Calculated properties

| Formula | Symmetry | System | Functional | Result |
|---|---|---|---|---|
| Hf3Si2 | P4/mbm | Rh substituting for Si, 1 in 12 | DFT (LDA) | average DOS within approximately ±0.4 eV of the Fermi level 0.724 states/eV per atom |
| Mg4Zn3 | P6/mmm | Ag substituting for Mg (14-fold site), 1 in 24 | HSE03 | average DOS within approximately ±0.4 eV of the Fermi level 0.287 states/eV per atom |
| In8N2As4BiSb | Cm | - | DFT (r2SCAN) | average DOS within approximately ±0.4 eV of the Fermi level 0.138 states/eV per atom; formation energy referenced to the P3m1 phases of In4NAs2Sb and In4NAs2Bi 0.828 meV/atom |
| purple plague (AuAl2) | - | - | TM | average DOS within approximately ±0.4 eV of the Fermi level 0.301 states/eV per atom |
| Ca2Pd3AgAs4 | P-4m2 | Au substituting for Ag, 1 in 4 | SG4 | average DOS within approximately ±0.4 eV of the Fermi level 0.348 states/eV per atom |
| Pt-Sn compound Pt7Sn | Fm-3m, #225 | Zn atom occupying a Sn lattice site, 1 in 4 | DFT (r2SCAN) | average DOS within approximately ±0.4 eV of the Fermi level 0.964 states/eV per atom |
| La-Pd-In-Sn compound La2Pd3InSn4 | P-4m2, #115 | neutral Sn monovacancy (site 3 of 3), 30-atom cell | r2SCAN+SOC | average DOS within approximately ±0.4 eV of the Fermi level 0.447 states/eV per atom |
| La-Au-Cu compound LaAuCu4 | F-43m, #216 | Cd atom occupying an Au lattice site, 1 in 4 | DFT-PBEsol | average DOS within approximately ±0.4 eV of the Fermi level 0.438 states/eV per atom |
| Heusler NbCo2Al | Fm-3m | In substituting for Nb, 1 in 8 | DFT (r2SCAN) | average DOS within approximately ±0.4 eV of the Fermi level 0.291 states/eV per atom; spin polarisation near the Fermi level 76.02 %; net spin magnetic moment per cell 14 Bohr magnetons; largest local spin magnetic moment μ_spin 1.169 Bohr magnetons |
| Ca-Au-Sn compound Ca3Au9Sn2 | C2/m, #12 | Zr atom occupying a Ca lattice site (18-fold site), 1 in 6 | r2SCAN+D3(BJ) | average DOS within approximately ±0.4 eV of the Fermi level 0.388 states/eV per atom |
| niobium telluride (Nb3Te2) | I4/mmm, #139 | P atom occupying a Te lattice site, 1 in 10 | r2SCAN+D3(BJ) | average DOS within approximately ±0.4 eV of the Fermi level 0.528 states/eV per atom |
| Zr4Ru | I4/m | neutral Ru vacancy, 25-atom cell | DFT-PBEsol | average DOS within approximately ±0.4 eV of the Fermi level 1.081 states/eV per atom |
| Y-Ag-Al compound Y3Ag3Al8 | C2/m, #12 | - | DFT (LDA) | average DOS within approximately ±0.4 eV of the Fermi level 0.359 states/eV per atom |
| Ta2Pt9Ni | P4/mmm | neutral Ta-on-Pt antisite (site 1 of 4), 24-atom cell | DFT-PBEsol | average DOS within approximately ±0.4 eV of the Fermi level 0.600 states/eV per atom; net spin magnetic moment per cell 0.000 Bohr magnetons; largest local spin magnetic moment μ_spin 0.000 Bohr magnetons |
| La-Y-Ag-Al compound LaYAgAl | P4mm, #99 | In atom occupying an Al lattice site, 1 in 8 | r2SCAN+SOC | average DOS within approximately ±0.4 eV of the Fermi level 0.670 states/eV per atom |
| ordered Hf0.5Zr0.5Sb0.5As0.5 | P6_3mc, #186 | Ti atom occupying a Zr lattice site, 1 in 8 | mBEEF | average DOS within approximately ±0.4 eV of the Fermi level 0.320 states/eV per atom |